Computed values

A two-dimensional (2D) nanosheet of PdSeO3 was studied in HSE06@PBE, where its E_vac − E_VBM equals 6.5 eV.
Within r²SCAN, Ba3SrZr2O8 (Amm2, no. 38) (uniaxial [001] strain of +1.5%) is found to have a maximum first-shell bond length around barium of 2.949 Å and an avg. transverse strain εT of -0.349 %.
C (R-3m, no. 166) (uniaxial [11-20] strain of +0.5%) was studied in LDA (remark: without LO-TO splitting), where its highest optical phonon frequency at Γ equals 1632 cm^-1. In experiments on unstrained C (diamond, Fd-3m), the highest zone-centre phonon is 1332 cm⁻¹ (single crystal, T2g, Raman).
ZnSnO2 (P4mm) was studied in LDA+U (remark: doubtful), where its directionally averaged hole effective mass (harmonic mean) equals 1.074 m_0.
WSTe (R3m, no. 160) was studied in PBE+D3(BJ), where its formation energy equals -0.5 eV/atom.
Within MACE-MPA-0 (machine-learned potential), Ag2ZnSnTe4 (I-42m) is found to have a formation energy of -0.2 eV/atom.
GaN (P-6m2) was studied in vdW-DF-cx (remark: doubtful: it includes the strain energy of another functional's geometry), where its formation energy equals 0.2 eV/atom. In the lab, GaN (P63mc) shows a formation enthalpy of -160 kJ/mol.
Within GGA-PBEsol, Fe8PtNi3 (P-3m1) (+1.5% uniaxial strain along [0001]) is found to have a near-Fermi-level density of states (DOS, window half-width ≈ 0.4 eV) of 1.110 states/eV per atom, an electron spin polarization in an energy window around EF of -45.31 %, a maximum local spin moment of 2.629 μ_B, an elastic strain energy of 2.122 meV per atom and a uniaxial stress (+ tensile, − compressive) of 4.446 GPa.
Li3Bi (P6_3/mmc, no. 194) (uniaxial [11-20] strain of +0.8%) was studied in PET-OMat-S (machine-learned potential), where its V/N equals 21 Å³/atom.
Within PET-OMat-S (machine-learned potential), Cd2MgZnTe4 (Aem2) is found to have a formation energy of -0.6 eV/atom.
YInN2 (P4/mmm) was studied in MACE-MPA-0 (machine-learned potential), where its V/N equals 14 Å³/atom.
Fe2Co3Pt3 (P-4m2, no. 115) was studied in EAM (force field), where its V/N equals 12 Å³/atom.